DFT results

* ScAuAl intermetallic (P$\bar{6}$2c): HSE06 computed band gap 0.0 eV
* Sn$_6$Si$_3$C (I$\bar{4}$m2), under an applied pressure of 2 GPa: LAK computed band gap 0.0 eV
* calcium bismuth indium sulfide (Ca$_2$BiInS$_5$) (Cmc2$_1$), under an applied pressure of 6 GPa: HSE12 computed band gap 2.6 eV
* Hf$_5$MnRh$_4$ intermetallic (P4/mmm): HSE06 computed band gap 0.0 eV
* Hg$_3$SnSe$_2$Te$_2$ (P4/mmm): HSE06 computed band gap 0.0 eV
* terbium platinum phosphide (TbPtP) (F$\bar{4}$3m): HSE06 (remark: doubtful) computed band gap 0.4 eV
* BaMgAsF (P4/nmm): GW (G₀W₀@r2SCAN) computed band gap 2.6 eV
* CrRu2MgZn (Pmmn), +0.75% biaxial strain in the (100) plane: HSEsol computed band gap 0.0 eV
* tetrabasic lead sulfate (Pb$_5$SO$_8$), (001) in-plane biaxial strain of +2%: HSEsol+SOC computed band gap 3.1 eV
* Ga2AlTe4 (Aem2): WC computed band gap 0.0 eV
* BaB2O4 (R3c), -2% uniaxial strain along [0001]: r²SCAN computed band gap 5.5 eV; vs measured: unstrained BaB2O4 (β, R3c): band gap = 6.24 eV (single crystal, 298 K, indirect, optical absorption edge)
* magnesium mercury zinc sulfide (Mg$_2$HgZnS$_4$) (Cm), +3% (010) biaxial strain, out-of-plane dimension fixed: HSE06 computed band gap 2.2 eV
* Hf$_4$ZrSTe$_9$ (Cm): HSE06 computed band gap 0.0 eV
* scandium germanide (Sc$_5$Ge$_3$) (P6$_3$/mcm): HSE06 computed band gap 0.0 eV
* GeZrF$_6$ (Cmme): HSE06 computed band gap 6.0 eV
* lanthanum silver sulfide (La$_4$AgS$_7$) (C2/m), +2.4% (010) biaxial strain, out-of-plane dimension fixed: HSE06 (remark: doubtful: a missing or small moment may come from starting with too little spin, or none) computed band gap 0.0 eV